Computed values

* Ta2Ir [I4/mcm]: MS-PBEl density of states within about 0.2 eV of the Fermi level 0.858 states/eV per atom
* Zr-V-Sn compound ZrVSn [P4/nmm]: HISS+SOC theoretical band gap 0.00 eV
* SrZn2P [I-4m2]: GGA-PBEsol resistivity times mean free path, ρλ (mean over directions) 20.76 10⁻¹⁶ Ω m², resistivity times mean free path, ρλ (in the basal plane) 18.68 10⁻¹⁶ Ω m², resistivity times mean free path, ρλ (along c) 26.71 10⁻¹⁶ Ω m², Poisson's ratio (Hill average) 0.320, longitudinal speed of sound in a polycrystal 4.275 km/s, transverse speed of sound in a polycrystal 2.201 km/s
* silver zinc aluminum oxide AgZn2AlO4 [I-42m]: GGA-PBEsol (remark: doubtful: the gap is so narrow that the bands may be inverted) hole mass (harmonic mean over directions) 2.294 m_e
* hafnium molybdenum carbide Hf2MoC3 [P-3m1]: HSE theoretical band gap 0.00 eV
* lithium copper titanium selenide LiCu3TiSe4 [P-43m]: WC elastic constant C44 16.34 GPa, Poisson's ratio (Hill average) 0.333, longitudinal speed of sound in a polycrystal 3.896 km/s, transverse speed of sound in a polycrystal 1.951 km/s, elastic Debye temperature 239.0 K
* Cu2HgSiSSe3 [Cm]: r²SCAN+D3(BJ) (remark: doubtful: it includes the strain energy of another functional's geometry) formation energy -0.39 eV/atom
* ordered PbMnS1.5Te0.5 [Pm]: r²SCAN (remark: not the ground state) magnetic moment 1.25 μB/atom
* Sc2SSeH2 [P-3m1]: HSE theoretical smallest direct gap 1.762 eV
* calcium magnesium sulfide CaMgS2 [Cmcm]: HSE (remark: doubtful: it includes the strain energy of another functional's geometry) energy relative to the R-3m structure 63.95 meV/atom
* WMoSn [I4/mmm], at 1.5 GPa: GGA-PBEsol (remark: without LO-TO splitting) highest zone-center phonon 255 cm-1
* Sr-Mg-Cu-Hg compound SrMgCu2Hg2 [P-3m1]: DFT-LDA bulk modulus 77 GPa
* BeZnTeSe [Pmc2_1]: PET-MAD-S 1.6 (machine-learned potential) formation energy -0.66 eV/atom
* ordered Cu2Sn0.5Si0.5S3 [Cm]: SevenNet-0+D3(BJ) (machine-learned potential) lowest optical phonon at the zone centre (negative if imaginary) 50.01 cm⁻¹
* silver copper titanium telluride Ag2Cu2TiTe4 [I-42m]: MACE-MPA-0 (machine-learned potential) shear modulus (Hill average) 16.36 GPa, Young's modulus (Hill average) 42.95 GPa, elastic constant C11 58.46 GPa, elastic constant C12 29.27 GPa, elastic constant C13 29.75 GPa, elastic constant C33 49.99 GPa
* KCdI2Br [P4/mmm]: PET-MAD-S 1.6 (machine-learned potential) (remark: without LO-TO splitting) highest zone-center phonon 157 cm-1